DFT results

amorphous SiO2 slab bearing 4.1 surface Si-CH3 groups per nm², reaction C-H* + RuO4 → C-(RuO4·H)*, 1.45 nm² cell, gas at 10 Pa | transition-state theory on r2SCAN+rVV10 (remark: this method missed its lab check on sticking probabilities; a lower, reacted state exists; may include the release of crowding strain; one patch of a glass that a learned potential made; the slab may have a lower form) | Arrhenius activation energy of the reaction from the adsorbed state (250 °C) 1.27 eV | log10 of the prefactor of the reaction from the adsorbed state in s⁻¹ (250 °C) 11.6 | log10 of the rate constant of the reaction from the adsorbed state in s⁻¹ (250 °C) -0.7 | log10 of the reverse rate constant in s⁻¹ (250 °C) -4.4 | log10 of the forward rate per site in s⁻¹, ignoring the reverse reaction (250 °C) -7.5
a-InGaZnO4 with OH coverage of 6.9 nm⁻², N atom (bonded to 2 C and Ta; one of 2 alike) of intact adsorbed Ta(NMe2)5, coverage 0.86 per nm² | r2SCAN+rVV10 (remark: one small patch, and a learned potential made the glass; the surface is metastable, as it has a lower form; at best metastable, as a reacted form is lower) | bond length N-C 1.45 Å | bond length N-Ta 2.03 Å | height above the adsorbate-free surface's top heavy atom 1.1 Å